With LAK on r2SCAN geometries, we obtain for a Zn atom (bonded to 5 O; 3.90 Å from the defect) at interstitial H (charge -1; as H on metal; nearest metals In at 1.8 Å, Zn at 2.0 Å, Ga at 2.9 Å, Ga at 3.0 Å and Ga at 3.2 Å) in amorphous InGaZnO4 (remark: such values missed their lab check; a learned potential made the glass; usually not the lowest form at this charge; includes a lasting rearrangement of the glass) an electric quadrupole interaction constant C_Q(⁶⁷Zn) of -10.6 MHz.